| crystal | symmetry | case | functional | remark | surface energy per unit area [J/m^2] |
|---|---|---|---|---|---|
| monoclinic Ta₅Mo₂ | C2/m | (001)-oriented surface, d_slab = 14.3 Å | DFT (r2SCAN) | - | 3.11 |
| rhombohedral Ta₂Co₃Au₂ | R3̄m | (0001)-oriented surface, d_slab = 6.6 Å | DFT (PBEsol) | - | 1.47 |
| tetragonal barium orthogermanate (Ba₂GeO₄) | I4/mmm | (001)-oriented surface, d_slab = 12.9 Å | DFT (LDA) | doubtful: it includes the strain energy of another functional's geometry | 0.47 |
| orthorhombic TiNb₅ | Cmmm | (100)-oriented surface, d_slab = 4.6 Å | r2SCAN+SOC | doubtful: it includes the strain energy of another functional's geometry | 2.15 |
| hexagonal Mg₃YZn₃ | P6₃/m | (0001)-oriented surface, d_slab = 9.1 Å | DFT (LDA) | doubtful: it includes the strain energy of another functional's geometry | 1.00 |
| tetragonal Rb₂PdBr₄Cl₂ | I4/mmm | (101)-oriented surface, d_slab = 17.6 Å | DFT (r2SCAN) | - | 0.10 |
| Heusler TiPd₂Sn | Fm3̄m | (110)-oriented surface, d_slab = 4.5 Å | PET-MAD-S 1.6 (machine-learned potential) | - | 1.22 |
| cubic lutetium dodecaboride (LuB₁₂) | Fm3̄m | (001)-oriented surface, d_slab = 3.7 Å | DFT (PBEsol) | - | 3.86 |
| monoclinic BaAgI₃ | C2/m | (001)-oriented surface, d_slab = 5.1 Å | MACE-MPA-0 (machine-learned potential) | - | 0.05 |
| Mg2In5Bi | Pbam | (100) surface, 6.8 Å film | PET-MAD-S 1.6 (machine-learned potential) | doubtful: the cells may differ in a second way, such as a distortion that only some of them made, so their differences needn't come from the stated change | 0.32 |
| Mg3Y2Cu | P63/mmc | (10-10) surface, 10.2 Å film | hybrid DFT (HSE06) | doubtful: it includes the strain energy of another functional's geometry | 0.92 |
| NiAu3 | P4/mmm | (110) surface, 8.2 Å film | DFT (PBEsol) | - | 1.45 |